First-principles data

Pd7Cu (Fm-3m) by GGA-PBEsol (remark: without LO-TO splitting) → highest phonon wavenumber at q = 0 (without LO–TO splitting) 250 1/cm
KTaAs2 (I-42d) by r²SCAN → volume 34 Å³/atom
CdHg3S4 (P-43m) by GGA-PBEsol → average lattice thermal conductivity at 300 K 1.261 W/m·K, mean phonon thermal conductivity κph at 300 K, excluding phonon-isotope scattering 1.269 W/m·K
Pt4Ag (I4/m, #87), with the lattice vectors of Pt4Cu by HSE → calculated energy gap 0.0 eV